{"compound": "wurtzite AlN", "space_group": "P63mc", "system": "K on Al's site, net spin 0 μB at charge +2 and 1 μB at charge +1", "method": "DD-r2SCAN + one-dimensional multiphonon theory with HSE06 coupling", "remark": "the spin is unsure; may be a broken-symmetry spin state; such values missed their lab check badly, and real capture can be far faster", "direct multiphonon-emission cross section for valence-band hole capture at room temperature, q = +1 [cm²]": 3.5e-18}
{"compound": "reaction H2* → 2 H* on Al-terminated RuAl(100) precovered with 20.5 H per nm²", "system": "periodic surface cell of 1.07 square nanometres", "method": "rev-vdW-DF2", "remark": "this method missed its lab check on clean surfaces' barriers", "activation energy (Ea) relative to the adsorbed reactant state [eV]": 1.28, "reverse reaction barrier with respect to separately adsorbed products [eV]": 1.08, "transition-state energy relative to the gas-phase reactant [eV]": 0.91, "transition-state destabilization relative to the clean surface, both energies referenced to the gas (positive = less stable) [eV]": 0.10}
{"compound": "α-cristobalite SiO2(101) with 4.9 F per nm²", "system": "surface Si atom (bonded to 3 O and F, and to N of the adsorbate; 1.1 Å below the adsorbate-free surface's top heavy atom) beside intact adsorbed Hf(NEtMe)4, coverage 0.61 per nm²", "method": "r2SCAN ΔSCF on r2SCAN+rVV10 geometries", "remark": "its lab check passed, but had no case like this", "Si 2p3/2 BE (vs. E_vac of the adsorbate-free surface, one-point calibration to experiment) [eV]": 109.32, "EB(Si 2p3/2) − EB(substrate Si 2p3/2) [eV]": -0.46, "Si 2p3/2 CLS in the initial-state approximation, relative to the substrate peak [eV]": 0.07, "final-state (screening) contribution to the Si 2p3/2 binding energy shift from the substrate line [eV]": -0.53}
{"compound": "bixbyite Sc2O3", "system": "Br atom occupying an O lattice site (Br_{O})", "method": "DD-RSH-CAM", "remark": "the host's gap may be too wide; this method missed its lab check", "(+2/+1) level relative to the valence band maximum [eV]": 1.55, "(+2/+1) level's depth below the conduction band minimum [eV]": 5.72, "(+1/0) level relative to the valence band maximum [eV]": 5.95, "(+1/0) level's depth below the conduction band minimum [eV]": 1.33, "(0/-1) level relative to the valence band maximum [eV]": 6.30, "(0/-1) level's depth below the conduction band minimum [eV]": 0.98}
{"compound": "SnO2(110) (rutile, fluorinated, F coverage 9.3 nm⁻²)", "system": "reaction Sn* + 4 F* + Ga(NMe2)3(g) → Sn vacancy + SnF3(NMe2)(g) + GaF(NMe2)2(g) at a top Sn atom (originally bonded to 5 O and 1 F), in-plane supercell area: 1.29 nm2", "method": "RPBE//r2SCAN+rVV10", "remark": "r2SCAN+rVV10 missed its lab check on which materials etch; sensitive to the slab's thickness", "overall ΔE per removed atom [eV]": 2.15}
{"compound": "H2O2 adsorbed on amorphous HfO2 with 6.7 F per nm²", "system": "adsorbed without dissociation, 0.84/nm²", "method": "r2SCAN+rVV10", "remark": "one small patch, and a learned potential made the glass; the surface is metastable, as it has a lower form; a bond of the surface opens", "deformation energy of the substrate [eV]": 0.55, "adsorbate strain energy (distortion/interaction analysis) [eV]": 0.03, "interaction energy of the deformed adsorbate and surface [eV]": -1.91, "dispersion component of the adsorption energy from the nonlocal correlation functional [eV]": -0.20, "change in zero-point energy upon adsorption [eV]": 0.10, "harmonic wavenumber of the highest-frequency adsorbate mode [cm^-1]": 3716}
{"compound": "non-crystalline Zr2Al2O7", "system": "reaction Zr-O + HBr → Zr-Br + H-O of one molecule with one Zr-O bond, single 2.17 Å Zr–O bond, a low-TS, low-product choice, attacked Zr linked to 7 O, leaving O linked to 1 Al and 2 Zr at angles of 99° and 138° to the bond", "method": "r2SCAN+rVV10", "remark": "a learned potential made the glass; other bonds change too; the molecule falls apart with no barrier; the attacked bond doesn't fully break", "zero-point energy correction to the reaction energy (relative to the free gas and the empty glass) [eV]": 0.17}
{"compound": "Mo(110)-(2×1)-O with O in threefold hollows at half-monolayer coverage", "system": "band of the rock of NH2 bonded to two Mo (mixed with the twist of NH2 bonded to two Mo; the lower in wavenumber of 2 such; one mode per cell) at the reacting site after the step NH3 → NH2* + H* (NH3 dissociates at a bond to H), slab model with a cell area of 1.1 nm²", "method": "r2SCAN+rVV10", "remark": "the product may have lower forms", "fraction of the band's vibrational character from the assigned motion [%]": 46}
{"compound": "a-In–Ga–Zn–O with cation ratio In:Ga:Zn = 5:1:3", "system": "O atom (bonded to 2 In and 1 Ga; to 3 In and 1 Ga without the defect; 2.78 Å from the defect) at an O vacancy with one H 2.5 Å away (charge -1; as H on metal; the missing O was bonded to 3 In and 1 Zn; the metals nearest to the vacant site are In at 1.6 Å, In at 1.8 Å, Zn at 2.7 Å, In at 2.7 Å and In at 3.3 Å)", "method": "LAK on r2SCAN geometries", "remark": "such values missed their lab check; a learned potential made the glass; metals trap two of the electrons, and in HSE06 such forms are almost never as stable as charge +1", "¹⁷O quadrupole coupling C_Q (eQV_zz/h) [MHz]": 4.61}
{"compound": "HfO2, tetragonal, S.G. P42/nmc, cation sites 12.5% Al and 6.25% W", "system": "fully relaxed Hf26Al4W2O64 supercell, one special quasi-random structure", "method": "r2SCAN+rVV10", "remark": "the tetragonal cell is distorted, and is tetragonal only on average", "ECN(O)": 2.9, "mean interatomic distance from O to its bonded neighbors [Å]": 2.055}
{"compound": "heavily doped InAs (F-43m) with 1.56% substitution of As by P ([P] = 2.8×10²⁰ cm⁻³)", "system": "without spin-orbit coupling, r2SCAN+rVV10 cell size and shape kept as before doping, periodically spaced neutral dopants", "method": "r2SCAN", "remark": "not checked against measurements", "change in VBM energy due to doping, with the host atom cores as reference [eV]": -0.005, "valence-band-edge spectral weight after doping [%]": 100, "P-projected weight of the valence-band edge [%]": 0.9, "CBM shift upon doping, with host-core alignment [eV]": -0.001, "remaining spectral weight at the bottom of the conduction band [%]": 100, "P contribution to the conduction band minimum [%]": 0.7}
{"compound": "first intermediate in the aqueous cleavage of the B-N bond of B(NH2)2-NHB(NH2)2 (a cluster model of boron nitride) by HF2⁻", "system": "3 further explicit waters, etchant at 1 mol/L, associative path; at this point: adduct", "method": "ωB97M-V/SMD//B3LYP-D4", "B-N Wiberg bond order (bond to the leaving group)": 0.86, "IAO charge on the central B atom [e]": 0.83, "intrinsic atomic orbital (IAO) charge of the departing nitrogen [e]": -0.88, "Wiberg bond index (WBI) for the new B-F bond": 0.67}
{"compound": "amorphous Ga-Zn oxide (Ga:Zn = 1:5)", "system": "Ga atom (bonded to 4 O; 3.62 Å from the defect) at an O vacancy (charge +2; the missing O was bonded to 2 Ga and 1 Zn; nearest metals Ga at 1.9 Å, Zn at 2.2 Å, Zn at 3.3 Å, Zn at 3.5 Å and Zn at 3.5 Å)", "method": "r2SCAN", "remark": "such values missed their lab check; a learned potential made the glass; includes a lasting rearrangement of the glass", "⁷¹Ga quadrupolar coupling constant C_Q [MHz]": 18.5, "EFG tensor asymmetry": 0.45}
{"compound": "Si(CH3)3Cl(ads) on clean Re(0001)", "system": "adsorbed without dissociation, 0.95/nm²", "method": "r2SCAN+rVV10", "remark": "at best metastable, as a reacted form is lower in r2SCAN+rVV10", "minimum Cl-Re distance between adsorbate Cl and surface Re [Å]": 2.66, "largest Δr(Si–Cl) upon adsorption [Å]": 0.054}
{"compound": "diamond cubic Si", "space_group": "Fd-3m", "system": "Zn on Si's site next to interstitial Cr, charge -1, spin 5/2, about C3v symmetry, nucleus: Cr with 1 Zn at 2.48 Å and 9 Si at 2.51 to 2.78 Å, part of the defect and with the most spin", "method": "HSE06", "remark": "transition-metal guests' couplings missed their lab check; the orbital term is left out, and may be large", "smallest-magnitude principal value of the ⁵³Cr hyperfine tensor [MHz]": 16.0, "middle ⁵³Cr hyperfine tensor eigenvalue (ordered by absolute value) [MHz]": 16.2, "⁵³Cr A-tensor principal component of largest magnitude [MHz]": 16.2, "core-polarization correction to the Fermi-contact hyperfine coupling of chromium-53 [MHz]": 42.2}
{"compound": "monolayer α-In2Se3-type Ga2SSe2 whose planes run Se, Ga, S, Ga, Se from the bottom", "system": "in a form with both metals fourfold, on its own relaxed lattice", "method": "PBEsol", "remark": "not checked against measurements", "relative energy (polar phase set to zero) [meV per 5-atom cell]": 57.06}
{"compound": "quartz-type GeO2", "system": "Al atom occupying a Ge lattice site (Al_{Ge}), charge 0, spin 1/2, about C1 symmetry, nucleus: Ge with 4 O at 1.73 to 1.75 Å, 3.71 Å from the atom with the most spin", "method": "r2SCAN on HSE06 geometries", "remark": "HSE06, which gave the structure, may spread the hole too far; the isotropic part lacks core polarization", "a_iso(⁷³Ge) [MHz]": 0.92, "⁷³Ge axial hyperfine parameter b (defined by A∥ = a + 2b) [MHz]": -0.05}
{"compound": "third saddle point along the reaction coordinate for Si–Ge cleavage by NH2O⁻ in water (SiGe modeled as a Si(GeH3)3-GeH3 cluster)", "system": "3 further explicit waters, etchant at 1 mol/L, associative path; at this point: H transfer", "method": "ωB97M-V/SMD//B3LYP-D4", "IAO charge on the central Si atom [e]": 0.59, "intrinsic atomic orbital (IAO) charge of the departing germanium [e]": -0.03}
{"compound": "hydroxylated anatase TiO2(001) surface (4.7 terminal OH/nm²)", "system": "Ti atom (in HI2OTi; bonded to O and 2 I, and to 2 O of the surface) of the adsorbed product of the step O-TiI3* + H2O → O-TiI2(OH)* + HI (earlier: TiI4 binds at O-H and loses I as HI), coverage = 0.78/nm2", "method": "HSE06 ΔSCF on r2SCAN+rVV10 geometries", "remark": "its lab check passed, but had no case like this; the real surface's full reconstruction is left out; the product may have lower forms; less sure for a transition metal in a compound", "EB(Ti 2p3/2) − EB(substrate Ti 2p3/2) [eV]": -1.05}
{"compound": "hydroxylated α-Al2O3(1-102) slab bearing 4.1 terminal and 4.1 bridged OH per square nanometer of surface", "system": "band of the bend of OH bonded to three Al (the 3rd highest in wavenumber of 4 such; one mode per cell) at the reacting site after the step O-H* + SiMe3(NMe2) → O-SiMe3* + HNMe2, slab model with a cell area of 1.2 nm²", "method": "PBEsol", "remark": "not checked against measurements; the product may have lower forms", "surface-normal component of the infrared intensity per cell [km/mol]": 9.5}
{"compound": "Si-terminated bare CoSi2(111) surface (outermost trilayer Si-Co-Si)", "system": "F atom (bonded to Ta, and to Si of the surface; one of 2 alike) of intact adsorbed TaF5, coverage = 0.91/nm2", "method": "r2SCAN ΔSCF on r2SCAN+rVV10 geometries", "remark": "its lab check passed, but had no case like this; partly dissociated, with a bond stretched by over 18%", "F 1s BE (vs. EF, one-point calibration to experiment) [eV]": 685.46}
{"compound": "Ga vacancy near the Al2O3/In0.5Ga0.5As(001) (As-terminated) interface", "system": "5.4 Å into the In0.5Ga0.5As from interface 2, the lower As-terminated (001) face of In0.5Ga0.5As against Al2O3, at a site bonded to 4 As, Fermi level at the VBM of In0.5Ga0.5As, against α-Ga", "method": "r2SCAN", "remark": "one site in one model; the defect moves or rebonds away from this site; includes a wider rearrangement of the stack; not checked against measurements", "formation energy (q = 0) [eV]": 2.89, "formation energy (q = -1) [eV]": 3.00}
{"compound": "hydroxyl-covered hexagonal La2O3(0001) bearing 10.0 OH groups per square nanometer", "system": "Ta atom (in C6H19N3OTa; bonded to 3 N and O, and to 2 O of the surface) of the adsorbed product of the step O-Ta(NMe2)4* + H2O → O-Ta(NMe2)3(OH)* + HNMe2 (earlier: Ta(NMe2)5 binds at O-H and loses NMe2 as HNMe2), coverage = 0.83/nm2", "method": "r2SCAN+rVV10", "remark": "one of several forms of this termination; the surface is metastable, as it has a lower form; the product may have lower forms", "d_min(Ta–N) [Å]": 2.06, "maximum bond distance r_max(Ta–N) [Å]": 2.09, "d_Ta-O [Å]": 2.09, "distance from Ta to the nearest surface O atom [Å]": 1.90, "longest adsorbate–surface Ta–O bond [Å]": 2.11, "height h above the top non-H atom of the adsorbate-free slab [Å]": 1.4}
{"compound": "gaseous Cu(nacnac)(OH2)", "system": "name: aqua(N,N'-dimethyl-2,4-pentanediiminato)copper", "method": "r2SCAN-D4//ωB97X-D3(BJ)", "remark": "not checked against measurements; a structure keeps a stray imaginary mode", "adiabatic ionization energy [eV]": 5.96}